Crystal  Space group  Case  Functional  Result
orthorhombic Au₂S₃Si  Pnnm  -  r2SCAN+rVV10  χ (monolayer) 3.37 eV; layer thickness between outermost atomic planes 3.66 Å; layer-to-layer distance in the crystal 5.80 Å; minimum interatomic separation between neighbouring layers 3.43 Å
laurionite-type BaHIO (101) surface  -  I termination above H  r2SCAN+rVV10  specific surface energy 0.30 J/m²